Calculated properties

According to DFT (PBEsol), a P atom occupying a Ge lattice site in CGe2Si3 in Imm2 (10% P substitution) has a density of states within about 0.4 eV of the Fermi level of 0.113 states/eV per atom.
According to AM05, a Ga atom occupying a Si lattice site in ordered ZrSi0.5Ge0.5 in Pmn21 (25% Ga substitution) has a density of states within about 0.4 eV of the Fermi level of 0.339 states/eV per atom.
According to DFT (PBEsol), a neutral C vacancy (site 2 of 4) in C4NbSi3 in P3m1 (32-atom host supercell) has a density of states within about 0.4 eV of the Fermi level of 0.298 states/eV per atom.
According to DFT (PBEsol), In substituting for Ir in IrPt7 in Cmmm (1 in 4) has a density of states within about 0.4 eV of the Fermi level of 1.363 states/eV per atom.
At the PW91 level, Co2Fe3Ni in P-3m1 shows a density of states within about 0.4 eV of the Fermi level of 0.964 states/eV per atom, a spin polarisation near the Fermi level of -71.03 % and a largest spin moment on one atom of 2.849 μB.
According to rev-vdW-DF2, NbPt2Se6 in P-3m1 has a density of states within about 0.4 eV of the Fermi level of 0.353 states/eV per atom.
According to DFT-LDA, neutral Ti on the Ta site in Re2TaTi in Fm-3m (32-atom host supercell) has a density of states within about 0.4 eV of the Fermi level of 0.572 states/eV per atom.
At the r2SCAN meta-GGA level, Co5IrMoW in Amm2 shows a density of states within about 0.4 eV of the Fermi level of 0.642 states/eV per atom, a spin polarisation near the Fermi level of -0.17 % and a largest spin moment on one atom of 1.135 μB.
According to rSCAN, neutral C on the N site in CHfNTa in R3m (28-atom host supercell) has a density of states within about 0.4 eV of the Fermi level of 0.263 states/eV per atom.
According to rev-vdW-DF2, a neutral Mo vacancy (site 2 of 2) in TiMo2TaS8 in Pmm2 (24-atom cell) has a density of states within about 0.4 eV of the Fermi level of 0.541 states/eV per atom.
According to DFT (PBEsol), Nb substituting for Ta in TaSi2 in P3112 (1 in 9) has a density of states within about 0.4 eV of the Fermi level of 0.308 states/eV per atom.
At the DFT (PBE) level, a Ta atom occupying a W lattice site in CNTiW in P3m1 (11.1% Ta substitution) shows a density of states within about 0.4 eV of the Fermi level of 0.322 states/eV per atom, a spin polarisation near the Fermi level of 8.70 %, a net spin moment of the cell of 7.701 μB and a largest spin moment on one atom of 0.620 μB.